{"compound": "reduced-density amorphous InGaZnO4 (ρ = 4.75 g cm⁻³)", "system": "In atom (neighbours O at 2.03, 2.12 and 2.16 Å; H at 1.71 Å; nearest metal Zn at 3.03 Å; 1.71 Å from the defect) at an O vacancy holding two H (charge +2; as one H on metal and a hydroxyl; the missing O was bonded to 2 In and 1 Zn; nearest metals In at 2.0 Å, Zn at 2.5 Å, Zn at 2.8 Å, Zn at 3.7 Å and Ga at 4.0 Å)", "method": "LAK on r²SCAN geometries", "remark": "such values missed their lab check, which had only other elements; a learned potential made the glass; includes a lasting rearrangement of the glass", "C_Q(¹¹⁵In) [MHz]": -459, "asymmetry parameter of the nuclear quadrupole interaction": 0.08}
{"compound": "amorphous phase of In-Ga-Zn-O with 3:1:2 cation stoichiometry", "system": "In atom (neighbours O at 2.04, 2.05, 2.14 and 2.18 Å; nearest metal Ga at 3.06 Å; 3.31 Å from the defect) at an O vacancy (charge +2; the missing O was bonded to 2 In and 1 Ga; nearest metals Ga at 2.4 Å, In at 2.6 Å, Ga at 3.2 Å, In at 3.3 Å and Zn at 3.4 Å)", "method": "r²SCAN", "remark": "such values missed their lab check, which had only other elements; a learned potential made the glass", "C_Q(¹¹⁵In) [MHz]": 348, "asymmetry parameter of the nuclear quadrupole interaction": 0.70}